[r2SCAN+D3(BJ)] PNO2F6 in C2/m, +2% biaxial strain in the (001) plane, other dimensions held: energy relative to the unstrained cell = -0.467 meV/atom, mean in-plane stress, positive in tension = 0.871 GPa
[MACE-MPA-0 (machine-learned potential)] orthorhombic Ba1 O5 Ti2 in Pnma, (100) biaxial strain, ε = -0.75%: energy relative to the unstrained cell = -0.952 meV/atom, mean in-plane stress, positive in tension = 0.069 GPa